Calculated properties

[r2SCAN meta-GGA] monoclinic Ba3ScNp2O9 (barium scandium neptunium oxide) (space group Cm, no. 8): nearest neighbours (Np–O) = 2.08 Å, nearest neighbours (Sc–O) = 2.08 Å, nearest neighbours (Ba–O) = 2.83 Å
[r2SCAN meta-GGA] orthorhombic Mg5RhPd6 intermetallic (space group Immm, no. 71): nearest neighbours (Mg–Pd) = 2.65 Å, nearest neighbours (Rh–Pd) = 2.77 Å
[r2SCAN+rVV10] triclinic C19H15BrN2O (space group P-1, no. 2): nearest neighbours (H–N) = 1.01 Å, nearest neighbours (H–O) = 1.04 Å, nearest neighbours (C–H) = 1.08 Å, nearest neighbours (C–N) = 1.30 Å, nearest neighbours (C–O) = 1.34 Å, nearest neighbours (C–C) = 1.38 Å
[r2SCAN meta-GGA] orthorhombic CuSe2O5 (space group Pbcn, no. 60): nearest neighbours (Se–O) = 1.66 Å, nearest neighbours (Cu–O) = 1.95 Å
[r2SCAN meta-GGA] orthorhombic Ba8Ag2Au3 intermetallic (space group Cmmm, no. 65): nearest neighbours (Ba–Au) = 3.39 Å, nearest neighbours (Ba–Ag) = 3.47 Å
[r2SCAN+rVV10] monoclinic Cs2NaVSe4 (cesium sodium vanadium selenide) (space group P2_1/m, no. 11): nearest neighbours (V–Se) = 2.25 Å, nearest neighbours (Na–Se) = 2.82 Å, nearest neighbours (Cs–Se) = 3.56 Å
[r2SCAN meta-GGA] tetragonal Y12InGa7 intermetallic (space group I4/mcm, no. 140): nearest neighbours (Ga–Ga) = 2.83 Å, nearest neighbours (Y–Ga) = 2.93 Å, nearest neighbours (Y–In) = 3.28 Å
[r2SCAN meta-GGA] monoclinic AuNpO5 (gold neptunium oxide) (space group C2/m, no. 12): nearest neighbours (Au–O) = 1.95 Å, nearest neighbours (Np–O) = 1.96 Å
[r2SCAN+U+rVV10] KInVCl6 (space group P-31c): nearest neighbours (V–Cl) = 2.49 Å, nearest neighbours (In–Cl) = 2.53 Å, nearest neighbours (K–Cl) = 3.07 Å
[r2SCAN+rVV10] monoclinic Y2Te3 (yttrium telluride) (space group C2/m, no. 12): nearest neighbours (Y–Te) = 3.05 Å
[r2SCAN meta-GGA] tetragonal LiCeSbO (space group P4/nmm, no. 129): nearest neighbours (Ce–O) = 2.35 Å, nearest neighbours (Li–Sb) = 2.80 Å
[r2SCAN+rVV10] trigonal CsBiSnBr6 (cesium bismuth tin bromide) (space group P312, no. 149): nearest neighbours (Bi–Br) = 2.87 Å, nearest neighbours (Sn–Br) = 2.98 Å, nearest neighbours (Cs–Br) = 3.55 Å
[r2SCAN meta-GGA] tetragonal Ho11In6Ge4 (holmium indium germanide) (space group I4/mmm, no. 139): nearest neighbours (Ho–Ge) = 2.80 Å, nearest neighbours (In–In) = 2.93 Å, nearest neighbours (Ho–In) = 3.05 Å
[r2SCAN meta-GGA] monoclinic CaBiF5 (calcium bismuth fluoride) (space group C2/c, no. 15): nearest neighbours (Ca–F) = 2.20 Å, nearest neighbours (Bi–F) = 2.22 Å
[r2SCAN+U] orthorhombic Sr3Y2BiCu3FeO12 (space group Amm2, no. 38): nearest neighbours (Fe–O) = 1.89 Å, nearest neighbours (Cu–O) = 1.91 Å, nearest neighbours (Bi–O) = 2.09 Å, nearest neighbours (Y–O) = 2.33 Å, nearest neighbours (Sr–O) = 2.41 Å
[r2SCAN+rVV10] rhombohedral (CH6N3)(BF4) (space group R3m, no. 160): nearest neighbours (H–N) = 1.01 Å, nearest neighbours (C–N) = 1.33 Å, nearest neighbours (B–F) = 1.38 Å
[r2SCAN meta-GGA] cubic Cs3IrH6 (cesium iridium hydride) (space group Fm-3m, no. 225): nearest neighbours (Ir–H) = 1.68 Å, nearest neighbours (Cs–H) = 2.87 Å
[r2SCAN meta-GGA] orthorhombic SrPtCu2 intermetallic (space group Pmmn, no. 59): nearest neighbours (Cu–Cu) = 2.51 Å, nearest neighbours (Pt–Cu) = 2.52 Å, nearest neighbours (Sr–Cu) = 3.05 Å
[r2SCAN+rVV10] hexagonal K6MgS4 (potassium magnesium sulfide) (space group P6_3mc, no. 186): nearest neighbours (Mg–S) = 2.48 Å, nearest neighbours (K–S) = 3.11 Å
[r2SCAN meta-GGA] cubic In7Sn intermetallic (space group Fm-3m, no. 225): nearest neighbours (In–In) = 3.34 Å, nearest neighbours (In–Sn) = 3.34 Å
[r2SCAN meta-GGA] monoclinic Mn4FeGa intermetallic (space group C2/m, no. 12): nearest neighbours (Mn–Mn) = 2.54 Å, nearest neighbours (Mn–Fe) = 2.55 Å, nearest neighbours (Mn–Ga) = 2.61 Å
[r2SCAN+rVV10] monoclinic C10H12CdN10O4S2 (space group P2_1/c, no. 14): nearest neighbours (Cd–N) = 2.26 Å
[r2SCAN meta-GGA] orthorhombic La3GeSi (space group Pmmn, no. 59): nearest neighbours (Ge–Si) = 2.55 Å, nearest neighbours (La–Si) = 3.09 Å
[r2SCAN+rVV10] triclinic C12H11N3O7 (space group P-1, no. 2): nearest neighbours (H–O) = 1.07 Å, nearest neighbours (C–H) = 1.08 Å, nearest neighbours (O–N) = 1.23 Å, nearest neighbours (C–O) = 1.31 Å, nearest neighbours (C–C) = 1.37 Å
[r2SCAN meta-GGA] cubic TlPuO3 (thallium plutonium oxide) (space group Fd-3m, no. 227): nearest neighbours (Pu–O) = 2.14 Å, nearest neighbours (Tl–O) = 2.84 Å
[r2SCAN meta-GGA] monoclinic AcBiO4 (actinium bismuth oxide) (space group P2_1/c, no. 14): nearest neighbours (Bi–O) = 2.06 Å, nearest neighbours (Ac–O) = 2.49 Å
[r2SCAN meta-GGA] orthorhombic Ba2Pd3Si5 (barium palladium silicide) (space group Ibam, no. 72): nearest neighbours (Si–Si) = 2.48 Å, nearest neighbours (Pd–Si) = 2.49 Å, nearest neighbours (Ba–Si) = 3.35 Å
[r2SCAN meta-GGA] tetragonal CrFe2Pt intermetallic (space group P4/mmm, no. 123): nearest neighbours (Cr–Pt) = 2.62 Å, nearest neighbours (Fe–Fe) = 2.62 Å
[r2SCAN+U+rVV10] tetragonal CsMnIn2Cl5 (cesium manganese indium chloride) (space group I4/mcm, no. 140): nearest neighbours (Mn–Cl) = 2.36 Å, nearest neighbours (In–Cl) = 3.09 Å, nearest neighbours (Cs–Cl) = 3.52 Å
[r2SCAN+U] BaSr7Mo8O24 (space group P2): nearest neighbours (Mo–O) = 1.98 Å, nearest neighbours (Sr–O) = 2.55 Å, nearest neighbours (Ba–O) = 2.75 Å
[r2SCAN meta-GGA] orthorhombic NaMnZrS3 (sodium manganese zirconium sulfide) (space group Cmcm, no. 63): nearest neighbours (Mn–S) = 2.31 Å, nearest neighbours (Zr–S) = 2.62 Å, nearest neighbours (Na–S) = 2.91 Å
[r2SCAN+rVV10] C19H16ClNO (space group P-1): nearest neighbours (C–H) = 1.08 Å, nearest neighbours (C–N) = 1.29 Å, nearest neighbours (C–O) = 1.35 Å, nearest neighbours (C–C) = 1.37 Å, nearest neighbours (C–Cl) = 1.74 Å